Simulation summary

Q: What does rev-vdW-DF2 give for the band of the antisymmetric C-H stretch of CH3 bonded to C (2 modes per cell) at the reacting site before the step O-Ru(EtCp)* + N2H4 → O-Ru(NHNH2)* + EtCpH (earlier: Ru(EtCp)(dmpd) binds at O-H and loses dmpd as Hdmpd; dmpd = 2,4-dimethylpentadienyl) on SiO2(101) (α-cristobalite, 4.9 single silanols/nm²) (1.6 nm² surface cell)?
A: The average length of the stretching bonds is 1.101 Å.